Computed values

CoGa4Al (space group I4/mcm) was studied in r²SCAN, where its heat of formation equals -0.14 eV atom⁻¹.
Within HSE06, weberite strontium pyroantimonate is found to have a calculated direct band gap of 3.74 eV.
orthorhombic Mg3WN4 (space group Pmn2_1, No. 31) was studied in HSE06, where its HSE06 conduction-band complexity factor equals 1.8, its HSE06 electron effective mass along the lightest direction equals 1.14 mₑ, its maximum eigenvalue of the electron effective mass tensor at the HSE06 level equals 2.86 mₑ, its minimum same-k energy spacing from the lowest conduction band to the next near the conduction band minimum in HSE06 equals 0.10 eV, its assured HSE06 conduction-band complexity factor equals 1.4 and its assured DOS mass md* for electrons from HSE06 equals 2.46 mₑ.
Within r²SCAN, tetragonal TaPt12In3 (space group P4/mmm, No. 123) is found to have a heat of formation of -0.56 eV atom⁻¹.